Calculated properties

compound; case; theory; remark; E_mix (reference: HfSTe and HfSSe sheets of the same type) [meV atom⁻¹]
Hf3S3TeSe2; freestanding sheet; CHGNet 0.3.0 (machine-learned potential); doubtful: the cell and its end members may not have kept one structure; -3.524